GGA-PBEsol predicts that interstitial sulfur atom at the 1/2⟨111⟩ screw dislocation in Mo [Im-3m] (Burgers vector 1/2⟨111⟩, line along ⟨111⟩, one defect per 8.1 Å of line) has a S nearest-neighbour distance at the dislocation core of 2.26 Å, a Löwdin charge on S at the dislocation core of 0.26 e, a distance r from the core center, most stable site of 1.4 Å and an excess Voronoi volume of its most stable site in the clean dislocation core of 2.8 %.